Calculated properties

r2SCAN+rVV10 and r2SCAN predicts that ordered MgTe₀.₅Se₀.₅ (space group I4̄2d) (remark: signs depend on the cell's orientation) has a piezoelectric modulus e14 of -0.20 C/m² and a piezoelectric modulus e36 of -0.19 C/m².
r2SCAN+rVV10 and r2SCAN predicts that CuAuAl2Te4 (space group I-4) (remark: signs depend on the cell's orientation) has a piezoelectric modulus e14 of -0.07 C/m², a piezoelectric modulus e15 of 0.04 C/m², a piezoelectric modulus e31 of 0.02 C/m² and a piezoelectric modulus e36 of 0.03 C/m².
r2SCAN+U and HSE06 gives Hf1 O7 Si2 V1 (space group C2) (remark: signs depend on the cell's orientation) a piezoelectric modulus e34 of 0.14 C/m² and a piezoelectric modulus e36 of -0.02 C/m².
r2SCAN gives tetragonal Lu₂Ge₂O₇ (remark: signs depend on the cell's orientation) a piezoelectric modulus e14 of -0.11 C/m².
r2SCAN+rVV10 and r2SCAN gives CuAu-ordered CuAlSe₂ (remark: signs depend on the cell's orientation) a piezoelectric modulus e15 of 0.03 C/m² and a piezoelectric modulus e31 of 0.03 C/m².
r2SCAN+rVV10 and r2SCAN gives Na4 Se4 Sn1 (space group P4̄2₁c) (remark: signs depend on the cell's orientation) a piezoelectric modulus e14 of 0.17 C/m² and a piezoelectric modulus e36 of 0.07 C/m².
r2SCAN predicts that Ir1 Mn1 Si1 Ti1 (space group F4̄3m) (remark: signs depend on the cell's orientation) has a piezoelectric modulus e14 of -0.68 C/m².
r2SCAN predicts that O1 Se1 Zr1 (space group P2₁3) (remark: signs depend on the cell's orientation) has a piezoelectric modulus e14 of -0.34 C/m².
r2SCAN+rVV10 and r2SCAN gives Hg2 Mg1 Se3 (space group Imm2) (remark: signs depend on the cell's orientation) a piezoelectric modulus e15 of -0.32 C/m², a piezoelectric modulus e24 of 0.32 C/m², a piezoelectric modulus e31 of -0.38 C/m², a piezoelectric modulus e32 of 0.30 C/m² and a piezoelectric modulus e33 of 0.07 C/m².
r2SCAN+rVV10 and r2SCAN predicts that Al1 Ga1 Mg1 Se1 Te3 (space group P1) (remark: signs depend on the cell's orientation) has a piezoelectric modulus e11 of 0.01 C/m², a piezoelectric modulus e12 of 0.01 C/m², a piezoelectric modulus e13 of 0.03 C/m², a piezoelectric modulus e14 of 0.09 C/m², a piezoelectric modulus e15 of 0.00 C/m² and a piezoelectric modulus e16 of -0.01 C/m².
r2SCAN gives O4 S3 Sc4 (space group Amm2) (remark: signs depend on the cell's orientation) a piezoelectric modulus e15 of -0.45 C/m², a piezoelectric modulus e24 of -1.73 C/m², a piezoelectric modulus e31 of -0.36 C/m², a piezoelectric modulus e32 of -0.13 C/m² and a piezoelectric modulus e33 of -0.05 C/m².
r2SCAN predicts that N1 Ta1 (space group I4₁md) (remark: signs depend on the cell's orientation) has a piezoelectric modulus e15 of -0.05 C/m², a piezoelectric modulus e31 of 0.56 C/m² and a piezoelectric modulus e33 of -1.46 C/m².
r2SCAN gives BaSi7P10 (space group P1) (remark: signs depend on the cell's orientation) a piezoelectric modulus e21 of 0.02 C/m², a piezoelectric modulus e22 of 0.11 C/m², a piezoelectric modulus e23 of -0.06 C/m², a piezoelectric modulus e24 of 0.03 C/m², a piezoelectric modulus e25 of -0.04 C/m² and a piezoelectric modulus e26 of 0.13 C/m².
r2SCAN+rVV10 and r2SCAN predicts that CdZnTe2 (space group P-4m2) (remark: signs depend on the cell's orientation) has a piezoelectric modulus e15 of -0.04 C/m² and a piezoelectric modulus e31 of -0.02 C/m².
r2SCAN+U and HSE06 predicts that Zr11VO24 (space group P1) (remark: signs depend on the cell's orientation) has a piezoelectric modulus e11 of 0.28 C/m², a piezoelectric modulus e12 of -0.17 C/m², a piezoelectric modulus e13 of 0.08 C/m², a piezoelectric modulus e14 of 0.02 C/m², a piezoelectric modulus e15 of -0.07 C/m² and a piezoelectric modulus e16 of -0.15 C/m².
r2SCAN gives Cd1 K6 O4 (space group P6₃mc) (remark: signs depend on the cell's orientation) a piezoelectric modulus e15 of 0.10 C/m², a piezoelectric modulus e31 of 0.10 C/m² and a piezoelectric modulus e33 of -0.24 C/m².